At the a learned potential, on slabs that it relaxed and DFT didn't level, BaCa$_2$O$_3$ (P$\bar{3}$m1) shows a weighted surface energy ⟨γ⟩ from the Wulff construction (slabs optimised with an ML potential, not with DFT) of 0.60 J m⁻², a surface area share of the dominant form in the equilibrium morphology (slabs relaxed by ML potential, not DFT) of 99 %, a Wulff shape flatness (MLIP-relaxed slabs, no DFT relaxation) of 1, an equilibrium crystal shape (ECS) elongation from MLFF-relaxed slabs without DFT relaxation of 1.019 and a sphericity Ψ of the Wulff construction from slabs optimized with a machine-learned interatomic potential and not with DFT of 0.81.